Within r2SCAN, a Cu-on-Zn substitution complexed with a vacant O site (CuZn–VO) in zincite (ZnO) (charge +1, atom: Zn with 3 O at 1.89 to 1.90 Å, 2.4 Å from the defect) is found to have a Bader charge of Zn (ground state) of 1.20 e and a change in the Bader charge of Zn (from the perfect crystal) of -0.07 e.